According to MACE-MPA-0 (machine-learned potential), SrRhAs (P213) has a formation energy of -0.8 eV per atom.
According to DFT-HSE06, the (11-20) surface of NdAlH6 (R-3m) (6.3 Å film) (remark: doubtful: this k-mesh is coarse for a metal) has an electron affinity of 2.8 eV.
According to DFT-PBEsol, C14 Laves phase Cd2Yb has a formation energy of -0.3 eV per atom.
At the WC level, the (10-10) facet of RhGe4 (P3_121, #152) (8.9 Å film) (remark: doubtful: it includes the strain energy of another functional's geometry) shows a surface energy of 1.2 J/m².
According to BEEF-vdW, the V_Ti^{×} defect (site 1 of 3) in SnGa2Ti5 (Fmmm, #69) (32-atom cell, from the pure elements) (remark: doubtful: it includes the strain energy of another functional's geometry) has a formation energy of 1.8 eV.
At the GW (G0W0@r2SCAN) level, Al4Ga3P4As3 (R3m, #160) shows a theoretical widest gap near the Fermi level of 1.858 eV and a theoretical gap between filled and empty levels of 1.858 eV.
According to mBEEF, the H_i^{×} defect in Zn2PtY3 (P-3m1, #164) (36-atom cell) has a density of states within about 0.4 eV of the Fermi level of 0.542 states/eV per atom.
According to r2SCAN+SOC, Sn substituting for Al in LaAg6Al2 (P4/mmm) (1 in 8) (remark: doubtful: it includes the strain energy of another functional's geometry) has a substitution energy of -0.2 eV.
According to OFR2, Al7Ga5 (C2/m, #12) has a density of states within about 0.4 eV of the Fermi level of 0.399 states/eV per atom.
At the r2SCAN+SOC level, the Be_Mg defect in rock-salt magnesium selenide (Fm-3m, #225) (1 in 27) shows a substitution energy of 2.3 eV.
According to r2SCAN+SOC, a neutral Hf vacancy in a sheet of Hf2TaSe6 (27-atom cell) (remark: doubtful) has a work function of 5.9 eV.
At the DFT-r2SCAN level, the Sn_In defect in AlInSc4N6 (P3m1, #156) (1 in 4) (remark: doubtful) shows a substitution energy of 0.6 eV.